Relaxed structures from a DFT study of these cases:
- S on N's site with added H near the interface of Al2O3 on GaN(0001)
- S on N's site near the interface of Al2O3 on GaN(0001)

They can include metastable forms and reference structures, such as a clean host or a free molecule. Learned potentials proposed many of the starting structures, and made any amorphous part.

A periodic cell (Al52Ga75H4N74O79S, net moment 1 μB), relaxed in r2SCAN:
285
Lattice="11.4785 0 0 -0.4415 11.47 0 -0.3313 -0.3754 23.6772" pbc="T T T"
N 7.857 5.499 0.017
N 0.793 10.093 0.018
N 8.736 2.457 0.087
N 2.526 4.006 0.071
N 10.951 4.79 0.111
N 4.753 6.266 0.141
N 6.964 8.556 0.139
N 6.541 0.174 0.214
N 0.336 1.686 0.159
N 1.685 7.066 0.235
N 3.91 9.37 0.173
N 10.043 7.839 0.272
N 9.156 10.89 0.274
Ga 5.162 1.485 0.656
Ga 2.157 2.187 0.673
Ga 10.473 3.003 0.736
Ga 7.356 3.739 0.656
Ga 4.321 4.471 0.723
Ga 2.546 10.628 0.728
Ga 8.3 0.734 0.836
Ga 1.223 5.246 0.782
Ga 9.568 6.013 0.777
Ga 6.555 6.753 0.757
Ga 3.49 7.577 0.789
Ga 0.338 8.366 0.807
Ga 5.673 9.832 0.814
Ga 10.967 11.341 0.783
Ga 8.684 9.086 0.875
N 5.188 1.444 2.646
N 2.112 2.188 2.642
N 10.498 2.961 2.686
N 7.4 3.73 2.657
N 4.324 4.493 2.682
N 1.228 5.267 2.736
N 9.599 6.027 2.724
N 6.528 6.79 2.718
N 3.451 7.57 2.724
N 0.346 8.346 2.74
N 5.653 9.858 2.75
N 2.542 10.621 2.693
N 10.954 11.38 2.727
N 8.288 0.692 2.763
N 8.724 9.093 2.798
Ga 3.438 0.932 3.326
Ga 0.355 1.701 3.342
Ga 5.648 3.213 3.317
Ga 2.574 3.955 3.29
Ga 10.909 4.742 3.317
Ga 7.834 5.5 3.347
Ga 4.763 6.274 3.342
Ga 1.682 7.08 3.326
Ga 6.51 0.187 3.354
Ga 8.725 2.482 3.353
Ga 10.058 7.806 3.377
Ga 6.958 8.57 3.395
Ga 3.876 9.362 3.356
Ga 0.796 10.122 3.389
Ga 9.181 10.886 3.387
N 6.522 0.179 5.306
N 3.431 0.931 5.291
N 0.352 1.7 5.31
N 8.742 2.464 5.314
N 5.65 3.218 5.283
N 2.57 3.956 5.253
N 10.908 4.739 5.276
N 7.843 5.515 5.304
N 4.753 6.285 5.304
N 1.673 7.078 5.279
N 10.068 7.802 5.336
N 6.97 8.583 5.341
N 3.873 9.355 5.311
N 0.785 10.111 5.337
N 9.189 10.878 5.338
Ga 1.228 5.258 5.645
Ga 5.192 1.442 5.941
Ga 7.412 3.733 5.942
Ga 4.326 4.492 5.912
Ga 6.525 6.795 5.943
Ga 3.437 7.572 5.938
Ga 5.641 9.869 5.948
Ga 11.391 -0.078 5.985
Ga 8.29 0.675 5.951
Ga 2.112 2.191 5.959
Ga 10.504 2.959 5.966
Ga 9.602 6.022 5.954
Ga 0.344 8.33 5.976
Ga 8.748 9.09 5.971
Ga 2.55 10.625 5.964
N -0.083 -0.071 7.947
N 8.289 0.648 7.908
N 5.183 1.442 7.896
N 2.115 2.149 7.935
N 10.487 2.922 7.941
N 7.436 3.733 7.9
N 4.365 4.493 7.869
S 1.21 5.257 7.938
N 9.553 6.035 7.918
N 6.516 6.821 7.892
N 3.453 7.605 7.899
N 0.33 8.364 7.943
N 8.768 9.086 7.925
N 5.649 9.885 7.9
N 2.539 10.609 7.921
Ga 5.684 3.212 8.509
Ga 4.76 6.299 8.504
Ga 6.982 8.616 8.519
Ga 3.902 9.386 8.547
Ga 6.519 0.193 8.559
Ga 3.445 0.885 8.592
Ga 8.715 2.407 8.55
Ga 7.79 5.538 8.565
Ga 10.061 7.791 8.603
Ga 0.777 10.134 8.62
Ga 9.195 10.873 8.582
Ga 0.35 1.676 8.65
Ga 2.777 3.783 8.652
Ga 10.624 4.671 8.7
Ga 1.739 7.326 8.694
N 5.642 3.251 10.438
N 4.777 6.319 10.428
N 6.492 0.245 10.508
N 8.742 2.44 10.492
N 7.809 5.532 10.532
N 6.992 8.663 10.454
N 3.862 9.374 10.491
N 9.222 10.882 10.531
N 3.408 0.918 10.551
N 0.354 1.636 10.649
N 2.628 3.954 10.566
N 10.845 4.73 10.618
N 1.704 7.054 10.62
N 10.074 7.747 10.559
N 0.805 10.023 10.588
Ga 1.224 5.211 11.008
Ga 7.402 3.714 11.067
Ga 4.408 4.558 11.112
Ga 6.512 6.874 11.086
Ga 3.51 7.595 11.131
Ga 8.774 9.109 11.104
Ga 5.642 9.923 11.076
Ga 8.281 0.656 11.192
Ga 5.157 1.517 11.18
Ga 10.469 2.898 11.194
Ga 2.543 10.608 11.224
Ga 2.131 2.187 11.257
Ga 9.516 6.03 11.322
Ga 0.326 8.256 11.302
Ga -0.511 11.269 11.314
H 8.309 0.595 12.725
O 1.098 5.03 12.841
O 6.583 7.395 12.849
O 4.798 1.948 12.947
O 7.322 3.368 12.89
O 4.8 4.792 12.943
O 3.887 7.51 12.923
O 9.075 8.966 12.935
O 5.341 9.997 12.891
O 1.829 2.453 13.083
O 10.39 2.991 13.118
O -0.248 10.705 13.108
O 2.559 10.843 13.108
O 9.015 6.135 13.165
O 0.219 7.859 13.198
Al 8.138 7.684 13.684
Al 5.608 3.31 13.761
Al 0.5 3.599 13.816
Al 5.301 8.386 13.829
Al 8.719 2.905 13.913
Al 4.034 6.065 13.948
Al 4.171 10.892 13.947
Al 0.839 6.377 13.951
Al 10.566 9.207 14.094
Al 1.131 11.155 14.317
Al 2.83 2.416 14.569
O 8.643 1.33 14.765
O -0.294 5.232 14.832
O 2.426 6.193 14.775
Al 9.331 5.742 14.941
O 6.964 8.626 14.872
O 5.522 0.48 15.019
O 4.115 3.611 15.007
O 4.251 9.424 14.986
O 5.085 6.86 15.087
O 9.645 7.632 15.119
O 0.406 0.802 15.171
O 3.027 0.757 15.243
O 6.65 2.982 15.241
O 8.975 4.019 15.208
O 0.71 9.646 15.247
O 9.436 10.248 15.233
Al 10.136 0.504 15.375
O 1.347 3.166 15.392
Al 7.014 1.174 15.605
O 7.526 5.944 15.673
Al 7.955 9.646 15.965
Al 6.502 7.322 16.149
Al 7.456 4.224 16.31
Al 4.489 0.845 16.511
Al 2.415 6.493 16.523
Al 0.612 1.969 16.646
Al -0.165 5.051 16.636
O 7.241 11.099 16.571
Al 4.348 3.97 16.739
Al 4.064 9.16 16.675
O 10.319 1.421 16.859
O 0.744 6.475 16.918
O 2.576 8.22 16.853
Al 0.978 9.125 16.901
O 9.729 5.829 16.965
Al 9.622 7.615 17.035
O 7.968 8.274 17.099
O 6.135 1.447 17.217
O 3.804 2.376 17.282
O 5.921 4.53 17.384
O 3.235 5.222 17.424
O 5.325 8.063 17.361
O 10.772 8.906 17.442
O -0.051 3.54 17.517
O 3.97 10.758 17.464
O 8.5 3.824 17.787
Al 9.569 2.47 18.032
Al 7.141 0.384 18.092
O 1.502 1.397 18.12
O 1.558 9.869 18.479
Al 9.058 5.365 18.701
O 8.488 1.205 18.765
Al 3.291 2.329 18.972
O 9.698 7.23 19.006
Al 5.068 7.684 19.074
Al 10.264 9.308 19.125
Al 1.526 -0.013 19.213
Al 5.888 4.646 19.216
O 2.122 3.685 19.338
O 8.673 10.132 19.337
O 5.901 10.803 19.255
O -0.635 11.023 19.312
Al 0.303 3.471 19.395
Al 2.923 5.324 19.373
O 4.642 6.02 19.432
O 3.744 8.821 19.422
Al 4.088 10.662 19.361
O 10.563 2.196 19.515
O 10.705 4.965 19.452
O 1.676 6.65 19.459
O 3.392 0.612 19.598
Al 1.943 8.453 19.648
Al 9.856 0.504 19.674
O 4.794 3.279 19.664
O 7.534 5.223 19.703
Al -0.19 6.672 19.812
O 6.503 8.098 19.931
Al 7.109 9.693 19.859
O 0.117 8.508 20.075
O 1.577 -0.272 21.132
O 6.727 2.088 21.315
O 0.533 3.628 21.309
O 3.038 5.138 21.294
O 3.979 10.63 21.316
O 9.316 0.63 21.404
O 3.395 2.291 21.54
Al 5.236 2.938 21.544
O 5.805 4.772 21.506
O 2.04 8.659 21.466
O 8.96 3.861 21.566
Al 7.602 5.136 21.642
O 10.787 6.325 21.551
O 7.238 9.764 21.628
Al 3.164 0.463 21.668
O 8.021 6.925 21.715
O 4.83 7.65 21.727
O 10.019 9.27 21.717
Al 0.474 9.598 21.754
Al 8.341 2.134 21.877
Al 2.231 3.647 21.863
Al 10.603 4.526 21.905
Al 6.632 8.074 21.881
Al 4.478 5.901 21.956
Al 3.667 9.012 22
Al 9.627 7.533 22.125
Al 8.76 10.482 22.135
H -0.017 1.281 22.815
H 6.246 -0.233 22.87
H 1.348 6.714 22.892
N 3.096 0.51 23.633
N 5.263 2.864 23.623

A periodic cell (Al52Ga75H4N74O79S, charge +2, net moment 1 μB), relaxed in r2SCAN:
285
Lattice="11.4785 0 0 -0.4415 11.47 0 -0.3313 -0.3754 23.6772" pbc="T T T"
N 7.854 5.497 0.032
N 0.792 10.091 0.028
N 8.732 2.457 0.096
N 2.524 4.003 0.072
N 10.946 4.788 0.109
N 4.751 6.263 0.149
N 6.962 8.553 0.148
N 6.538 0.172 0.223
N 0.333 1.684 0.166
N 1.682 7.064 0.242
N 3.907 9.367 0.175
N 10.038 7.837 0.281
N 9.152 10.89 0.28
Ga 5.156 1.482 0.655
Ga 2.155 2.186 0.668
Ga 10.47 3.004 0.73
Ga 7.35 3.737 0.655
Ga 4.315 4.47 0.72
Ga 2.543 10.624 0.724
Ga 8.297 0.733 0.834
Ga 1.218 5.243 0.774
Ga 9.566 6.011 0.774
Ga 6.55 6.751 0.757
Ga 3.487 7.575 0.784
Ga 0.334 8.364 0.805
Ga 5.667 9.829 0.81
Ga 10.963 11.338 0.781
Ga 8.681 9.087 0.874
N 2.112 2.183 2.645
N 5.186 1.438 2.654
N 10.499 2.958 2.689
N 7.4 3.726 2.665
N 4.323 4.488 2.687
N 1.228 5.262 2.737
N 9.6 6.024 2.729
N 6.527 6.786 2.724
N 3.45 7.565 2.727
N 0.345 8.341 2.744
N 2.542 10.616 2.698
N 10.954 11.376 2.731
N 8.288 0.689 2.767
N 8.724 9.09 2.803
N 5.652 9.854 2.752
Ga 3.437 0.925 3.327
Ga 0.355 1.696 3.342
Ga 5.649 3.207 3.317
Ga 2.573 3.948 3.289
Ga 10.911 4.737 3.316
Ga 7.837 5.496 3.347
Ga 4.764 6.268 3.341
Ga 1.682 7.074 3.325
Ga 6.511 0.181 3.355
Ga 8.729 2.477 3.354
Ga 10.059 7.801 3.376
Ga 6.96 8.565 3.394
Ga 3.876 9.355 3.355
Ga 0.796 10.115 3.389
Ga 9.183 10.882 3.387
N 6.522 0.176 5.306
N 3.429 0.928 5.292
N 0.352 1.698 5.311
N 8.744 2.462 5.314
N 5.65 3.215 5.283
N 2.568 3.952 5.253
N 10.907 4.735 5.276
N 7.844 5.512 5.304
N 4.752 6.282 5.304
N 1.672 7.074 5.278
N 10.068 7.799 5.336
N 6.97 8.58 5.34
N 3.872 9.351 5.311
N 0.785 10.107 5.338
N 9.19 10.875 5.338
Ga 1.226 5.256 5.647
Ga 5.19 1.439 5.941
Ga 7.411 3.731 5.942
Ga 4.323 4.489 5.912
Ga 6.524 6.792 5.943
Ga 3.434 7.569 5.939
Ga 5.639 9.866 5.949
Ga 11.391 -0.08 5.988
Ga 8.289 0.673 5.952
Ga 2.11 2.19 5.963
Ga 10.504 2.958 5.97
Ga 9.602 6.021 5.956
Ga 0.343 8.327 5.978
Ga 8.747 9.088 5.971
Ga 2.548 10.622 5.966
N -0.079 -0.075 7.945
N 8.292 0.642 7.903
N 5.185 1.436 7.891
N 2.119 2.145 7.933
N 10.491 2.918 7.939
N 7.441 3.728 7.894
N 4.367 4.487 7.864
S 1.212 5.251 7.935
N 9.555 6.029 7.915
N 6.517 6.816 7.888
N 3.454 7.6 7.895
N 0.333 8.359 7.94
N 8.771 9.081 7.921
N 5.651 9.879 7.894
N 2.54 10.604 7.917
Ga 5.688 3.206 8.508
Ga 4.762 6.293 8.506
Ga 6.985 8.61 8.521
Ga 3.905 9.38 8.547
Ga 6.523 0.186 8.559
Ga 3.448 0.879 8.594
Ga 8.719 2.401 8.551
Ga 7.792 5.534 8.567
Ga 10.064 7.785 8.606
Ga 0.779 10.128 8.624
Ga 9.198 10.867 8.584
Ga 0.353 1.671 8.654
Ga 2.779 3.78 8.654
Ga 10.629 4.668 8.702
Ga 1.74 7.318 8.694
N 5.645 3.247 10.427
N 4.78 6.313 10.423
N 6.993 8.66 10.448
N 6.496 0.24 10.499
N 3.409 0.915 10.543
N 8.746 2.436 10.485
N 7.812 5.528 10.525
N 3.862 9.37 10.483
N 9.226 10.878 10.526
N 0.357 1.634 10.643
N 2.629 3.951 10.56
N 10.848 4.728 10.612
N 1.706 7.052 10.611
N 10.076 7.743 10.553
N 0.806 10.018 10.582
Ga 1.226 5.21 11.011
Ga 7.403 3.711 11.067
Ga 4.41 4.553 11.114
Ga 6.513 6.869 11.092
Ga 3.513 7.592 11.133
Ga 8.773 9.106 11.111
Ga 5.642 9.919 11.08
Ga 8.282 0.654 11.194
Ga 5.161 1.513 11.176
Ga 10.47 2.895 11.2
Ga 2.545 10.604 11.227
Ga 2.135 2.184 11.263
Ga 9.517 6.029 11.326
Ga 0.326 8.253 11.307
Ga -0.51 11.266 11.32
H 8.319 0.581 12.724
O 1.098 5.033 12.835
O 6.592 7.397 12.845
O 4.803 1.943 12.932
O 7.325 3.36 12.879
O 4.807 4.788 12.933
O 3.895 7.507 12.916
O 9.082 8.96 12.93
O 5.336 9.999 12.885
O 1.829 2.454 13.078
O 10.391 2.992 13.109
O -0.244 10.708 13.102
O 2.558 10.836 13.097
O 9.025 6.13 13.155
O 0.225 7.854 13.184
Al 8.145 7.68 13.693
Al 5.609 3.301 13.761
Al 0.498 3.605 13.82
Al 5.307 8.39 13.834
Al 8.716 2.902 13.918
Al 4.044 6.062 13.945
Al 0.846 6.378 13.957
Al 4.166 10.899 13.951
Al 10.569 9.205 14.104
Al 1.134 11.147 14.326
Al 2.825 2.409 14.571
O 8.65 1.322 14.756
O -0.286 5.224 14.827
O 2.437 6.188 14.767
Al 9.339 5.737 14.94
O 6.968 8.629 14.868
O 5.531 0.484 15.012
O 4.118 3.603 14.995
O 4.255 9.428 14.983
O 5.092 6.862 15.081
O 9.648 7.628 15.11
O 3.039 0.741 15.222
O 0.414 0.79 15.189
O 6.663 2.979 15.228
O 8.982 4.018 15.205
O 0.707 9.627 15.238
O 9.438 10.248 15.231
Al 10.141 0.504 15.385
O 1.349 3.159 15.386
Al 7.023 1.171 15.603
O 7.534 5.948 15.661
Al 7.957 9.649 15.965
Al 6.508 7.322 16.15
Al 7.459 4.227 16.301
Al 4.5 0.844 16.507
Al 2.427 6.5 16.515
Al -0.15 5.068 16.637
O 7.248 11.103 16.574
Al 0.612 1.981 16.655
Al 4.34 3.97 16.729
Al 4.073 9.166 16.673
O 10.317 1.449 16.855
O 0.744 6.515 16.877
O 2.591 8.223 16.852
Al 0.976 9.096 16.895
O 9.738 5.827 16.965
Al 9.621 7.612 17.035
O 7.97 8.274 17.097
O 6.139 1.452 17.213
O 3.8 2.373 17.266
O 5.916 4.535 17.365
O 3.223 5.216 17.422
O 5.329 8.063 17.362
O 10.766 8.906 17.44
O -0.016 3.565 17.526
O 3.974 10.761 17.467
O 8.495 3.829 17.785
Al 9.546 2.466 18.041
Al 7.134 0.382 18.093
O 1.512 1.408 18.132
O 1.554 9.86 18.476
Al 9.055 5.366 18.704
O 8.481 1.199 18.775
Al 3.269 2.318 18.95
O 9.694 7.221 19.008
Al 5.067 7.682 19.073
Al 10.267 9.317 19.117
Al 1.527 -0.019 19.21
Al 5.881 4.641 19.192
O 5.9 10.801 19.259
O -0.634 11.03 19.306
Al 0.3 3.469 19.395
O 2.124 3.682 19.362
Al 2.917 5.325 19.372
O 4.639 6.016 19.436
O 3.743 8.818 19.439
O 8.678 10.13 19.363
Al 4.088 10.66 19.362
O 10.554 2.2 19.512
O 10.692 4.958 19.483
O 1.662 6.647 19.452
O 3.389 0.609 19.606
Al 1.938 8.45 19.648
Al 9.856 0.505 19.68
O 4.792 3.274 19.656
O 7.522 5.217 19.703
Al -0.199 6.673 19.821
O 6.499 8.096 19.94
Al 7.107 9.692 19.864
O 0.108 8.512 20.082
O 1.574 -0.277 21.139
O 6.716 2.073 21.336
O 0.527 3.613 21.32
O 3.029 5.144 21.303
O 3.979 10.63 21.327
O 9.319 0.633 21.416
Al 5.227 2.935 21.521
O 5.798 4.761 21.526
O 2.033 8.649 21.473
O 3.403 2.289 21.558
O 8.947 3.858 21.576
Al 7.592 5.131 21.627
O 10.788 6.33 21.566
O 7.232 9.761 21.639
Al 3.164 0.461 21.657
O 8.016 6.918 21.727
O 4.83 7.645 21.743
O 10.02 9.268 21.742
Al 0.469 9.593 21.75
Al 2.229 3.643 21.847
Al 8.336 2.131 21.875
Al 10.596 4.525 21.885
Al 6.629 8.07 21.876
Al 4.476 5.897 21.953
Al 3.663 9.007 21.988
Al 9.622 7.532 22.127
Al 8.757 10.48 22.132
H -0.02 1.28 22.821
H 6.24 -0.232 22.878
H 1.344 6.713 22.898
N 3.093 0.507 23.642
N 5.262 2.859 23.642

A periodic cell (Al52Ga75H4N74O79S, charge +3), relaxed in r2SCAN:
285
Lattice="11.4785 0 0 -0.4415 11.47 0 -0.3313 -0.3754 23.6772" pbc="T T T"
N 7.85 5.497 0.036
N 0.79 10.091 0.03
N 8.727 2.46 0.099
N 2.522 4.003 0.065
N 10.941 4.789 0.102
N 4.749 6.263 0.149
N 6.534 0.173 0.223
N 0.329 1.685 0.164
N 1.679 7.064 0.24
N 6.96 8.553 0.151
N 3.904 9.367 0.172
N 10.034 7.839 0.284
N 9.148 10.893 0.28
Ga 5.15 1.483 0.653
Ga 2.151 2.187 0.662
Ga 10.467 3.007 0.726
Ga 7.345 3.741 0.655
Ga 4.307 4.473 0.716
Ga 2.539 10.625 0.721
Ga 8.292 0.736 0.833
Ga 1.213 5.244 0.765
Ga 9.564 6.014 0.771
Ga 6.546 6.754 0.756
Ga 3.483 7.577 0.78
Ga 0.33 8.366 0.803
Ga 5.662 9.831 0.807
Ga 10.959 11.34 0.778
Ga 8.677 9.091 0.873
N 2.11 2.182 2.642
N 5.184 1.436 2.655
N 10.498 2.957 2.688
N 7.399 3.725 2.667
N 4.321 4.487 2.683
N 1.227 5.261 2.732
N 9.6 6.023 2.728
N 6.526 6.785 2.724
N 3.449 7.563 2.724
N 0.344 8.34 2.744
N 2.54 10.614 2.697
N 10.953 11.376 2.731
N 8.286 0.688 2.767
N 8.723 9.09 2.803
N 5.65 9.852 2.751
Ga 3.435 0.923 3.325
Ga 0.355 1.694 3.341
Ga 5.648 3.205 3.316
Ga 2.571 3.945 3.286
Ga 10.911 4.735 3.315
Ga 7.838 5.495 3.346
Ga 4.763 6.266 3.339
Ga 1.681 7.071 3.323
Ga 6.51 0.179 3.354
Ga 8.73 2.476 3.354
Ga 10.059 7.8 3.376
Ga 6.96 8.564 3.393
Ga 3.876 9.352 3.354
Ga 0.795 10.113 3.388
Ga 9.182 10.881 3.387
N 6.522 0.174 5.305
N 3.428 0.925 5.29
N 0.352 1.696 5.311
N 8.745 2.46 5.314
N 5.65 3.213 5.281
N 2.568 3.95 5.251
N 10.907 4.734 5.274
N 7.844 5.511 5.302
N 4.751 6.28 5.301
N 1.671 7.073 5.277
N 10.068 7.798 5.336
N 6.97 8.579 5.339
N 3.871 9.35 5.309
N 0.784 10.106 5.337
N 9.191 10.874 5.339
Ga 1.225 5.255 5.648
Ga 5.188 1.439 5.939
Ga 7.411 3.73 5.941
Ga 4.321 4.488 5.912
Ga 6.522 6.791 5.943
Ga 3.432 7.567 5.939
Ga 5.638 9.866 5.948
Ga 11.39 -0.08 5.989
Ga 8.289 0.673 5.952
Ga 2.11 2.189 5.963
Ga 10.505 2.958 5.971
Ga 9.601 6.02 5.958
Ga 0.342 8.326 5.98
Ga 8.746 9.088 5.973
Ga 2.546 10.621 5.966
N -0.076 -0.079 7.945
N 8.295 0.639 7.903
N 5.187 1.432 7.888
N 2.121 2.142 7.932
N 10.493 2.914 7.94
N 7.444 3.724 7.892
N 4.369 4.483 7.862
S 1.215 5.247 7.933
N 9.558 6.026 7.916
N 6.52 6.812 7.886
N 3.456 7.596 7.894
N 0.335 8.355 7.941
N 8.773 9.077 7.922
N 5.652 9.876 7.893
N 2.541 10.6 7.916
Ga 5.692 3.203 8.506
Ga 4.765 6.289 8.507
Ga 6.988 8.605 8.524
Ga 3.907 9.375 8.549
Ga 6.525 0.183 8.557
Ga 3.45 0.874 8.595
Ga 8.723 2.398 8.553
Ga 7.795 5.53 8.569
Ga 10.066 7.781 8.611
Ga 0.781 10.123 8.628
Ga 9.201 10.863 8.587
Ga 0.356 1.668 8.659
Ga 2.782 3.777 8.656
Ga 10.632 4.665 8.706
Ga 1.742 7.312 8.697
N 5.648 3.244 10.423
N 4.784 6.31 10.421
N 6.996 8.658 10.447
N 6.502 0.237 10.496
N 3.412 0.91 10.541
N 8.751 2.43 10.485
N 7.814 5.526 10.525
N 3.865 9.366 10.481
N 9.233 10.872 10.527
N 0.361 1.63 10.643
N 2.633 3.948 10.56
N 10.85 4.725 10.612
N 1.709 7.049 10.611
N 10.079 7.739 10.555
N 0.809 10.014 10.584
Ga 1.228 5.208 11.017
Ga 7.405 3.709 11.069
Ga 4.412 4.549 11.118
Ga 6.514 6.867 11.1
Ga 3.514 7.59 11.137
Ga 8.775 9.104 11.119
Ga 5.643 9.918 11.085
Ga 8.284 0.653 11.194
Ga 5.162 1.511 11.177
Ga 10.474 2.894 11.207
Ga 2.546 10.601 11.233
Ga 2.138 2.182 11.267
Ga 9.52 6.026 11.335
Ga 0.328 8.249 11.316
Ga -0.506 11.266 11.331
H 8.334 0.552 12.725
O 1.101 5.033 12.837
O 6.598 7.4 12.846
O 4.803 1.942 12.928
O 7.328 3.351 12.875
O 4.817 4.787 12.931
O 3.904 7.507 12.914
O 9.087 8.958 12.933
O 5.336 10.005 12.885
O 1.83 2.451 13.076
O 10.393 2.992 13.11
O -0.241 10.709 13.106
O 2.558 10.83 13.095
O 9.027 6.127 13.157
O 0.228 7.85 13.184
Al 8.15 7.679 13.702
Al 5.612 3.298 13.763
Al 0.5 3.606 13.825
Al 5.312 8.396 13.839
Al 8.717 2.905 13.923
Al 4.055 6.063 13.944
Al 0.853 6.378 13.963
Al 4.163 10.905 13.955
Al 10.573 9.203 14.114
Al 1.138 11.139 14.338
Al 2.828 2.403 14.569
O 8.653 1.317 14.745
O -0.279 5.222 14.83
O 2.449 6.184 14.762
Al 9.346 5.737 14.945
O 6.97 8.633 14.869
O 5.537 0.49 15.008
O 4.123 3.598 14.99
O 4.26 9.433 14.983
O 5.097 6.867 15.082
O 9.647 7.63 15.11
O 3.051 0.731 15.213
O 0.424 0.783 15.206
O 6.672 2.98 15.223
O 8.983 4.021 15.207
O 0.706 9.613 15.237
O 9.441 10.253 15.232
Al 10.147 0.51 15.389
O 1.357 3.155 15.382
Al 7.03 1.172 15.602
O 7.54 5.955 15.663
Al 7.959 9.654 15.965
Al 6.511 7.328 16.153
Al 7.458 4.233 16.298
Al 4.506 0.846 16.505
Al 2.44 6.51 16.507
Al -0.134 5.092 16.641
O 7.252 11.108 16.575
Al 0.615 1.998 16.66
Al 4.333 3.97 16.724
Al 4.081 9.174 16.674
O 10.313 1.487 16.843
O 0.747 6.561 16.842
O 2.608 8.226 16.853
Al 0.973 9.064 16.892
O 9.747 5.83 16.969
Al 9.616 7.615 17.038
O 7.968 8.28 17.099
O 6.141 1.458 17.21
O 3.795 2.372 17.26
O 5.909 4.539 17.356
O 3.21 5.214 17.421
O 5.332 8.068 17.365
O 10.758 8.909 17.44
O 0.024 3.595 17.531
O 3.979 10.767 17.47
O 8.489 3.837 17.786
Al 9.522 2.466 18.046
Al 7.127 0.381 18.093
O 1.514 1.418 18.14
O 1.549 9.852 18.472
Al 9.052 5.37 18.706
O 8.474 1.195 18.779
Al 3.256 2.313 18.94
O 9.689 7.218 19.012
Al 5.065 7.684 19.073
Al 10.268 9.327 19.113
Al 1.528 -0.023 19.203
Al 5.876 4.643 19.179
O 5.899 10.801 19.262
O -0.635 11.039 19.299
Al 0.299 3.471 19.392
O 2.127 3.681 19.384
Al 2.911 5.329 19.37
O 4.634 6.017 19.435
O 1.65 6.648 19.443
O 3.741 8.819 19.449
O 8.68 10.133 19.378
Al 4.088 10.661 19.364
O 10.546 2.207 19.503
O 10.681 4.956 19.504
O 3.386 0.608 19.608
Al 1.933 8.45 19.647
Al 9.855 0.51 19.683
O 4.792 3.272 19.65
O 7.513 5.219 19.702
Al -0.208 6.678 19.829
O 6.496 8.097 19.943
Al 7.105 9.693 19.866
O 0.1 8.518 20.086
O 1.571 -0.279 21.137
O 6.705 2.065 21.349
O 0.519 3.605 21.322
O 3.021 5.153 21.305
O 3.979 10.632 21.33
O 9.319 0.64 21.42
Al 5.218 2.937 21.504
O 5.792 4.758 21.532
O 2.028 8.645 21.474
Al 3.161 0.461 21.649
O 3.405 2.289 21.562
O 8.935 3.858 21.577
Al 7.584 5.133 21.618
O 10.787 6.336 21.575
O 7.227 9.763 21.643
O 8.011 6.917 21.732
O 4.829 7.644 21.748
Al 0.465 9.592 21.745
Al 2.225 3.643 21.828
O 10.018 9.271 21.753
Al 8.33 2.133 21.874
Al 10.589 4.528 21.867
Al 4.473 5.898 21.947
Al 6.625 8.071 21.872
Al 3.66 9.006 21.979
Al 9.617 7.536 22.127
Al 8.753 10.483 22.128
H -0.025 1.282 22.819
H 6.233 -0.228 22.877
H 1.341 6.717 22.896
N 3.089 0.507 23.643
N 5.26 2.859 23.646
